DFT results

Ir_i in amorphous Zn$_2$SiO$_4$ (q = +2 e, Fermi level in mid-gap, arithmetic mean over the global-minimum sites of the cells) was studied in HSE06 on r²SCAN geometries (remark: not checked against measurements; a learned potential made the glass), where its solution energy (against a free Ir atom) equals -4.94 eV.

Within DFT-r2SCAN, a molybdenum dopant on an aluminum site in rhodium aluminide (RhAl) (space group Pm$\bar{3}$m, No. 221) (Δμ$_i$ ≤ 0 and vacancy E$_f$ ≥ 0 as the only bounds on the rich limits, no limits from other compounds) (remark: not checked against measurements) is found to have a solution energy (Rh-rich, Mo from bulk Mo) of 1.54 eV and a solution energy (Al-rich, Mo from bulk Mo) of 3.32 eV.

Within PBEsol on r²SCAN geometries, Y on Al's site in ScAl (space group Pm-3m) (rich limits set by the pure elements or spontaneous vacancies, ignoring other compounds) (remark: not checked against measurements) is found to have a solution energy (Sc-rich, Y from bulk Y) of 0.79 eV and a solution energy (Al-rich, Y from bulk Y) of 1.73 eV.

Within PBEsol on r²SCAN geometries, a beryllium dopant on a silicon site in trimolybdenum silicide (Mo$_3$Si) (space group Pm$\bar{3}$n, No. 223) (Δμ$_i$ ≤ 0 and vacancy E$_f$ ≥ 0 as the only bounds on the rich limits, no limits from other compounds) (remark: not checked against measurements) is found to have a solution energy (Mo-rich, Be from bulk Be) of -0.41 eV and a solution energy (Si-rich, Be from bulk Be) of 1.08 eV.

A platinum interstitial defect in ditantalum carbide (Ta$_2$C) (space group P$\bar{3}$m1, No. 164) was studied in RPBE on r²SCAN geometries (remark: not checked against measurements), where its solution energy (against bulk Pt) equals 5.02 eV.

Within DFT-r2SCAN, an aluminum dopant on a tantalum site in tantalum mononitride (TaN) (space group P$\bar{6}$2m, No. 189) (lowest-energy inequivalent site, rich limits bounded by the elemental phases or spontaneous vacancy formation, competing compounds not considered) (remark: not checked against measurements; may not be converged with the cell's size) is found to have a solution energy (Ta-rich, Al from bulk Al) of 1.43 eV and a solution energy (N-rich, Al from bulk Al) of -1.27 eV.

A tin dopant on an osmium site in OsAl (space group Pm$\bar{3}$m, No. 221) was studied in DFT-r2SCAN (remark: not checked against measurements), where its solution energy (against bulk Sn and bulk Os) equals 1.24 eV.

Within RPBE on r²SCAN geometries, a hafnium dopant on a nickel site in dinickel silicide (Ni$_2$Si) (space group Pnma, No. 62) (lowest-energy inequivalent site) (remark: not checked against measurements) is found to have a solution energy (against bulk Hf and bulk Ni) of 0.71 eV.

Within PBEsol on r²SCAN geometries, tin at a substitutional site in hafnium metal (Hf) (space group P6$_3$/mmc, No. 194) (remark: not checked against measurements) is found to have a solution energy (against bulk Sn) of -0.92 eV.

A phosphorus interstitial defect in tantalum heminitride (Ta$_2$N) (space group P$\bar{3}$1m, No. 162) (energetically preferred kick-out site, P on the N site with the N atom pushed off-lattice, P coordinated by 6 Ta, P2 molecule as P source) was studied in RPBE on rescaled r²SCAN geometries (remark: not checked against measurements; the lowest interstitial has a host atom off its site, which may take a high barrier to reach; in the undisturbed crystal it would dissolve less, bind to vacancies more strongly and perhaps move faster), where its solution energy (without zero-point energy) equals 1.67 eV and its solution energy (with zero-point energy from r2SCAN) equals 1.74 eV.

Cl trapped at a vacancy of N in Nb4N3 (space group I4/mmm) (the lowest of the inequivalent N sites, Cl next to 6 Nb and 8 N, including the vacancy's formation, Cl taken from HCl with release of H2, removed N referred to the pure element) was studied in r²SCAN+rVV10 on rescaled r²SCAN geometries (remark: not checked against measurements), where its solution energy (without zero-point energy) equals 5.09 eV and its solution energy (with zero-point energy from r2SCAN) equals 5.10 eV.

Within r²SCAN+rVV10 on rescaled r²SCAN geometries, fluorine trapped by the nitrogen vacancy in divanadium nitride (V$_2$N) (space group P$\bar{3}$1m, No. 162) (energetically preferred N site, F adjacent to 6 V, includes forming the vacancy, F$_2$ gas as the fluorine source, removed atom going to pure nitrogen) (remark: not checked against measurements) is found to have a solution energy (without zero-point energy) of 1.99 eV and a solution energy (with zero-point energy from r2SCAN) of 2.02 eV.

an extra Ti atom in organosilicate glass (SiCOH) with two methyl groups to three Si (charge 0, mean over cells' lowest sites) was studied in HSE06 on r²SCAN geometries (remark: not checked against measurements; the glass is a bond-switching model), where its solution energy (against a free Ti atom) equals -2.11 eV.

Within HSE06 on r²SCAN geometries, Ni_i in amorphous Zr$_2$Al$_2$O$_7$ (q = +3 e, Fermi level in mid-gap, arithmetic mean over the global-minimum sites of the cells) (remark: not checked against measurements; a learned potential made the glass) is found to have a solution energy (against a free Ni atom) of -1.70 eV.

Interstitial Sn in IrO2 (space group P42/mnm) was studied in DFT-r2SCAN (remark: not checked against measurements; it pushes an atom of Ir off its site), where its solution energy (against bulk Sn) equals 4.08 eV.

Within DFT-r2SCAN, an extra Sn atom in amorphous SiBCN with 8% H (charge 0, mean over cells' lowest sites) (remark: not checked against measurements; the glass is a bond-switching model; the guest binds to a flaw of the glass in some cells; the glass settled further in some cells) is found to have a solution energy (against bulk Sn) of 0.00 eV and a solution energy (against a free Sn atom) of -3.13 eV.

Within r²SCAN+rVV10 on rescaled r²SCAN geometries, one sulfur atom captured by a single vacancy in aluminium (Al) (space group Fm$\bar{3}$m, No. 225) (S coordinated by 9 Al, vacancy formation energy included, S referenced to gas-phase S$_2$) (remark: not checked against measurements) is found to have a solution energy (without zero-point energy) of 0.02 eV and a solution energy (with zero-point energy from r2SCAN) of 0.03 eV.

Within DFT-r2SCAN, a niobium dopant on an aluminum site in platinum dialuminide (PtAl$_2$) (space group Fm$\bar{3}$m, No. 225) (Δμ$_i$ ≤ 0 and vacancy E$_f$ ≥ 0 as the only bounds on the rich limits, no limits from other compounds) (remark: not checked against measurements) is found to have a solution energy (Pt-rich, Nb from bulk Nb) of 0.01 eV and a solution energy (Al-rich, Nb from bulk Nb) of 1.46 eV.

Fe dissolved interstitially in low-k organosilicate glass (SiCOH) with two CH3 groups for every three Si (q = +1 e, Fermi level in mid-gap, arithmetic mean over the global-minimum sites of the cells) was studied in r²SCAN+rVV10 on r²SCAN geometries (remark: not checked against measurements; the glass is a bond-switching model), where its solution energy (against bulk Fe) equals 2.94 eV and its solution energy (against a free Fe atom) equals -1.95 eV.

Within DFT-r2SCAN, a zinc dopant on a niobium site in niobium subnitride (Nb$_2$N) (space group P$\bar{3}$1m, No. 162) (Δμ$_i$ ≤ 0 and vacancy E$_f$ ≥ 0 as the only bounds on the rich limits, no limits from other compounds) (remark: not checked against measurements) is found to have a solution energy (Nb-rich, Zn from bulk Zn) of 2.27 eV and a solution energy (N-rich, Zn from bulk Zn) of 0.69 eV.

Within PBEsol on r²SCAN geometries, Re_i in amorphous Ru$_{72}$B$_{28}$ (relaxed from the largest voids, site-averaged) (remark: not checked against measurements; a learned potential made the glass) is found to have a solution energy (against bulk Re) of 0.95 eV and a solution energy at the easiest hop's saddle (against bulk Re) of 2.84 eV.

Ta on Ti's site in RuTi (space group Pm-3m) (rich limits set by the pure elements or spontaneous vacancies, ignoring other compounds) was studied in PBEsol on r²SCAN geometries (remark: not checked against measurements), where its solution energy (Ru-rich, Ta from bulk Ta) equals -0.87 eV and its solution energy (Ti-rich, Ta from bulk Ta) equals 0.64 eV.

Within PBE0-D3(BJ) on r²SCAN+rVV10 geometries, one CO molecule in amorphous As$_2$Se$_3$ network (at the minimum-energy site of one simulation cell, centre 2.7 Å from the closest atom of the guest-free glass, closest contact C···As = 2.76 Å) (remark: not checked against measurements; a learned potential made the glass) is found to have a solution energy (from the free gas, negative if bound) of -0.19 eV.

A manganese interstitial defect in ditungsten nitride (W$_2$N) (space group I4$_1$/amd, No. 141) was studied in optB86b-vdW on r²SCAN geometries (remark: not checked against measurements; the host's order may not be its lowest), where its solution energy (against bulk Mn) equals 4.44 eV.

A germanium dopant on a titanium site in pentatitanium trisilicide (Ti$_5$Si$_3$) (space group P6$_3$/mcm, No. 193) (lowest-energy inequivalent site, rich limits bounded by the elemental phases or spontaneous vacancy formation, competing compounds not considered) was studied in RPBE on r²SCAN geometries (remark: not checked against measurements), where its solution energy (Ti-rich, Ge from bulk Ge) equals 2.09 eV and its solution energy (Si-rich, Ge from bulk Ge) equals 0.89 eV.

Mg_i in amorphous Na$_2$Si$_2$O$_5$ (q = +2 e, Fermi level in mid-gap, arithmetic mean over the global-minimum sites of the cells) was studied in PBEsol on r²SCAN geometries (remark: not checked against measurements; a learned potential made the glass), where its solution energy (against bulk Mg) equals -2.65 eV and its solution energy (against a free Mg atom) equals -4.37 eV.

Within PBEsol on rescaled RPBE geometries, a phosphorus interstitial defect in cobalt metal (Co) (space group Fm$\bar{3}$m, No. 225) (FM, most stable site, μ_P from P2 gas) (remark: not checked against measurements) is found to have a solution energy (without zero-point energy) of 0.12 eV and a solution energy (with zero-point energy from RPBE) of 0.17 eV.

Within DFT-r2SCAN, Be on Ni's site in Ni2Al3 (space group P-3m1) (rich limits set by the pure elements or spontaneous vacancies, ignoring other compounds) (remark: not checked against measurements) is found to have a solution energy (Ni-rich, Be from bulk Be) of 1.33 eV and a solution energy (Al-rich, Be from bulk Be) of -0.26 eV.

A gold dopant on a tungsten site in tungsten monocarbide (WC) (space group P$\bar{6}$m2, No. 187) (Δμ$_i$ ≤ 0 and vacancy E$_f$ ≥ 0 as the only bounds on the rich limits, no limits from other compounds) was studied in RPBE on r²SCAN geometries (remark: not checked against measurements), where its solution energy (W-rich, Au from bulk Au) equals 5.39 eV and its solution energy (C-rich, Au from bulk Au) equals 4.99 eV.

Chlorine trapped by the boron vacancy in titanium diboride (TiB$_2$) (space group P6/mmm, No. 191) (Cl with 3 B and 6 Ti neighbors, including B vacancy formation, chemical potentials from gaseous Cl$_2$ for Cl and the pure element for B) was studied in PBEsol on rescaled r²SCAN geometries (remark: not checked against measurements), where its solution energy (without zero-point energy) equals 8.14 eV and its solution energy (with zero-point energy from r2SCAN) equals 8.18 eV.

Within PBEsol on r²SCAN geometries, an extra Y atom in amorphous SiO2 with one OH group to six Si (charge 0, mean over cells' lowest sites) (remark: not checked against measurements; the glass is a bond-switching model) is found to have a solution energy (against bulk Y) of -0.99 eV and a solution energy (against a free Y atom) of -5.60 eV.

Within DFT-r2SCAN, an indium interstitial defect in Ta$_4$N$_3$ (space group I4/mmm, No. 139) (vacancy-ordered B1 superstructure) (remark: not checked against measurements; the ideal crystal is unstable in this method) is found to have a solution energy (against bulk In) of 8.92 eV.